* O-deficient site (V_O) with added S close to the a-Al₂O₃/a-InGaZnO₄ interface, at a depth of 2.0 Å in amorphous Al₂O₃ from interface 1: HISS (remark: one site in one model; a lower structure may be missing; not checked against measurements) passivation reaction energy (negative if exothermic) exchanging atoms with orthorhombic S8 (Fermi level at mid-gap of amorphous InGaZnO4) 0.23 eV, passivation reaction energy (negative if exothermic) from H2S, releasing H2 (Fermi level at mid-gap of amorphous InGaZnO4) 0.72 eV